Calculated properties

PBEsol+DMFT gives monoclinic Fe₂Au₄Pd₃ in C2/m a maximum PM-phase persistent d-shell moment of 2.875 Bohr magnetons and a largest instantaneous d-shell magnetic moment of 2.965 Bohr magnetons.